Simulation summary

Calculations on the reaction Mg-O + H2 → Mg-H + H-O of one molecule with one Mg-O bond in MgSiO₃ in the amorphous state (at one 2.01 Å bond picked for a low transition state, with the attacked Mg bonded to 4 O, and the leaving O to 1 Si and 3 Mg at angles of 88°, 91° and 122° to the bond, at the transition state) with r2SCAN+rVV10 (remark: a learned potential made the glass; other bonds change too; a higher saddle may lie on the way) yield a separation between the Mg under attack and the departing O of 3.40 angstrom, a Mg–H distance (attacked atom to the molecule's attacking atom) of 1.84 angstrom, a distance between the attacking H of the molecule and the transferred H of 1.88 angstrom and an O(leaving)–H(transferred) distance of 0.98 angstrom.